Computed values

With DFT-PBEsol, we obtain for the band of the antisymmetric Si-C stretch of CH3 bonded to Si (mixed with the rock of CH3 bonded to Si; skeletal bend at Si bonded to two C and two O; one mode per cell) at the reacting site after the step O-H* + SiMe3(OEt) → O-SiMe2(OEt)* + CH4 on SiO2(101) (α-cristobalite, 4.9 single silanols/nm²) (1.6 nm² supercell) (remark: not checked against measurements; the product may have lower forms; rough, from few k-points) an in-plane infrared intensity I_x + I_y per cell of 100 km/mol.